First-principles data

According to r²SCAN with HSE06 band edges, Au_{i} in zirconium dioxide (space group Pca21, orthorhombic) (at the chemical-potential limit giving the lowest formation energy, Δμ(Au) = 0 eV (elemental reference)) (remark: a lower state may be missing; the guest may have taken a host atom's site; not checked against measurements) has a formation energy with Fermi level at valence band top (charge -1) of 10.42 eV.

According to HSE, Cd_{Si} in sinoite (disilicon dinitride oxide) (Δμi = 0 for all elements, relative to the elemental phases) (remark: not checked against measurements) has a formation energy with Fermi level at valence band top (charge -4) of 25.35 eV.

According to r²SCAN with HSE06 band edges, Sr_{Si} in 4H-silicon carbide (Wyckoff 2a site with 4 C neighbours, mean distance 1.88 Å, under the most favourable growth conditions, Δμ_Sr = -0.48 eV and Δμ_Si = -0.58 eV relative to the elemental phases) (remark: not converged with the cell's size; not checked against measurements) has a formation energy with Fermi level at valence band top (charge +2) of 5.85 eV, a formation energy with Fermi level at valence band top (charge +1) of 6.33 eV, a formation energy with Fermi level at valence band top (charge 0) of 7.32 eV, a formation energy with Fermi level at valence band top (charge -1) of 8.76 eV, a formation energy with Fermi level at valence band top (charge -2) of 10.71 eV and a formation energy with Fermi level in mid gap of 7.19 eV.

According to r²SCAN with HSE06 band edges, Cr_{Nb} in ferroelectric lithium niobate (space group R3c, rhombohedral) (optimal growth conditions for doping, Cr at -4.53 eV and Nb at -7.66 eV on a chemical-potential scale where the pure elements are 0) (remark: not checked against measurements) has a formation energy with Fermi level at valence band top (charge +1) of -0.93 eV, a formation energy with Fermi level at valence band top (charge 0) of 1.44 eV, a formation energy with Fermi level at valence band top (charge -1) of 3.94 eV, a formation energy with Fermi level at valence band top (charge -2) of 6.62 eV and a formation energy with Fermi level in mid gap of 1.42 eV.

According to HSE, B_{O} in rutile titanium dioxide (Δμi = 0 for all elements, relative to the elemental phases) (remark: not checked against measurements) has a formation energy with Fermi level at valence band top (charge +4) of -8.72 eV.